Computed values

KInI₃ (R-3) | r2SCAN meta-GGA | density: 3.966 g/cm^3 | mean nearest-neighbour distance: 3.118 angstrom | lattice parameter along the a axis: 8.669 angstrom | c-axis lattice parameter: 20.64 angstrom | d_avg (I site to first-shell neighbours): 2.957 angstrom
CuAl₄Sb₄Te (Cm) | GGA-PBEsol | density: 4.622 g/cm^3 | mean nearest-neighbour distance: 2.627 angstrom | lattice parameter along the a axis: 7.512 angstrom | unit-cell edge length b: 4.337 angstrom | c-axis lattice parameter: 17.52 angstrom | lattice angle β of the conventional cell: 98.34 °
CoCu₃Pt₄ (P4/mmm) | r2SCAN meta-GGA | density: 15.85 g/cm^3 | mean nearest-neighbour distance: 2.633 angstrom | lattice parameter along the a axis: 2.740 angstrom | c-axis lattice parameter: 14.37 angstrom | ⟨dNN⟩ (Pt site, 14-fold coordination): 2.806 angstrom
Nb2W3Sn (Cmmm) | r2SCAN meta-GGA | density: 13.74 g/cm^3 | mean nearest-neighbour distance: 2.799 angstrom | lattice parameter along the a axis: 4.485 angstrom | unit-cell edge length b: 13.61 angstrom | c-axis lattice parameter: 3.389 angstrom | ⟨dNN⟩ (Nb site, 14-fold coordination): 3.006 angstrom
TaZn3 (P-6m2) | GGA-PBEsol | density: 10.29 g/cm^3 | mean nearest-neighbour distance: 2.702 angstrom | lattice parameter along the a axis: 2.818 angstrom | c-axis lattice parameter: 8.847 angstrom | ⟨dNN⟩ (Zn site, 12-fold coordination): 2.768 angstrom
Ba₂GaNbO₆ (Fm-3m) | HSE06 hybrid DFT | density: 6.808 g/cm^3 | mean nearest-neighbour distance: 2.165 angstrom | lattice parameter along the a axis: 8.043 angstrom | ⟨dNN⟩ (Ba site, 12-fold coordination): 2.844 angstrom
Ta5Au (C2/m) | r2SCAN meta-GGA | density: 17.08 g/cm^3 | mean nearest-neighbour distance: 2.838 angstrom | lattice parameter along the a axis: 10.27 angstrom | unit-cell edge length b: 3.467 angstrom | c-axis lattice parameter: 6.349 angstrom | lattice angle β of the conventional cell: 108.6 °
Ir₃Pd₂ (I4/mmm) | r2SCAN meta-GGA | density: 18.04 g/cm^3 | mean nearest-neighbour distance: 2.704 angstrom | lattice parameter along the a axis: 2.736 angstrom | c-axis lattice parameter: 19.42 angstrom | ⟨dNN⟩ (Pd site, 12-fold coordination): 2.754 angstrom